{"formula": "clean monoclinic HfO2(001) slab", "case": "surface Hf atom (bonded to 5 O, and to F of the adsorbate; 0.9 Å below the adsorbate-free surface's top heavy atom) beside intact adsorbed WF6, adsorbate coverage of 0.95 per nm²", "xc": "PBEsol ΔSCF on r2SCAN+rVV10 geometries", "remark": "its lab check passed, but had no case like this; the surface is metastable, as it has a lower form; at best metastable, as a reacted form is lower; a bond of the surface opens; less sure for a transition metal in a compound", "Hf 4f7/2 core-level shift with respect to the substrate line [eV]": 0.14}